Calculated properties

HfZnCu2Se4 in #121
functional: PBEsol
remark: doubtful
electron effective mass: 0.56 mₑ

ordered Sn0.25Ge0.75O2 in #12, on the lattice of SnSi3O8
functional: LDA
electron effective mass: 0.34 mₑ

TaLiN2 in #166
functional: TPSS
electron effective mass: 0.69 mₑ

As2SeTe2 in #166
functional: PBE+D3(BJ)
remark: doubtful: the gap is so narrow that the bands may be inverted
electron effective mass: 0.07 mₑ